DFT results

Task: estimate the DFT-r2SCAN result for a Zn atom (bonded to 4 O; 3.43 Å from the defect) at interstitial H (charge -1; as H on metal; nearest metals In at 1.8 Å, Ga at 2.7 Å, Zn at 2.8 Å, Ga at 3.1 Å and In at 3.3 Å) in a-InGaZnO4 (low density, 4.75 g/cc) (remark: not checked against measurements; a learned potential made the glass; usually not the lowest form at this charge; without the cell's charged background, about 0.2 eV higher per unit of positive charge; with the core hole its sign may differ).
Answer: initial-state Zn 1s binding-energy shift (relative to its element's mean in the defect-free film) -0.62 eV and initial-state Zn 1s binding-energy shift (relative to the same atom without the defect) -0.01 eV